First-principles data

At the r²SCAN level, Zr8C3N2 [C2/m] shows a bulk modulus of 161 GPa. According to r²SCAN, orthorhombic SrIrGe2 [Cmcm] has a states at the Fermi level of 0.43 per eV per atom.